| Formula | Symmetry | System | Method | Remark | Total spin moment per cell [μ_B] | Maximum spin magnetic moment on a single atom [μ_B] |
|---|---|---|---|---|---|---|
| PdKCsH4 | I-4m2, no. 119 | strontium atom occupying a cesium lattice site (Sr_Cs), 1/4 substitution | MS1 | doubtful | 0.135 | 0.008 |
| ferroelectric LiNbO3 | R3c | Rh substituting for Nb, 1 in 8 | DFT-PBEsol | - | 2 | 0.860 |
| InScS3 | Cc, no. 9 | phosphorus atom occupying a sulfur lattice site (P_S) (next to 2 In and 1 Sc), 1/18 substitution | DFT (LDA) | - | 0.990 | 0.636 |
| melilite-type CoBa2Si2O7 | - | copper atom occupying a cobalt lattice site (Cu_Co), 1/4 substitution | DFT-PBEsol | - | 10 | 2.523 |
| PbTiO3 (lead(II) titanate) | P2_1/m, no. 11 | bismuth atom occupying a lead lattice site (Bi_Pb), 1/6 substitution | DFT-PBEsol | - | 1 | 0.123 |
| YAlO3 | Pnma | Sn substituting for Al, 1 in 8 | OFR2 | - | 1 | 0.383 |
| w-BN | P63mc | Cr substituting for B, 1 in 24 | LMBJ | - | 3 | 2.661 |
| ordered PbS0.125Se0.875 | Pmmm, no. 47 | neutral missing lead atom (v_Pb) (site 4 of 4), 32-atom supercell | DFT-PBEsol | doubtful: the moment doesn't fit the electron count, so bands are partly filled on this k-mesh | 0.529 | 0.055 |
| In2TeS4 | I4/m, no. 87 | neutral missing tellurium atom (v_Te), 28-atom supercell | DFT (r2SCAN) | - | 2 | 0.238 |
| CaZrTi2O7 | C2 | F substituting for O (site 3 of 4), 1 in 21 | r²SCAN+D3(BJ)-ATM | - | 1 | 0.641 |
| Al2ScB3N6 | Cm, no. 8 | oxygen atom occupying a nitrogen lattice site (O_N) (site 3 of 6), doped with 16.7% oxygen | DFT-PBEsol | doubtful: the moment doesn't fit the electron count, so bands are partly filled on this k-mesh | 0.555 | 0.146 |
| M-type gadolinium orthotantalate | C2/c, no. 15 | cadmium atom occupying a gadolinium lattice site (Cd_Gd), 1/4 substitution | DFT-PBEsol | - | 20.02 | 6.856 |
| KLaTi2O6 | P4/mmm | N substituting for O (site 3 of 3), 4.17% N | SCAN | - | 1 | 0.560 |
| ZrY2O5 | C2/c, no. 15 | neutral native yttrium interstitial (Y_i), 32-atom supercell | DFT (r2SCAN) | - | 1 | 0.173 |
| Y4N2STe2 | C2/m, no. 12 | neutral missing tellurium atom (v_Te), 27-atom supercell | DFT-PBEsol | doubtful: the moment doesn't fit the electron count, so bands are partly filled on this k-mesh | 0.673 | 0.030 |
| Cs2Li3I5 | C2/m | Te substituting for I (3-fold site), 6.67% Te | DFT-PBEsol | - | 1 | 0.442 |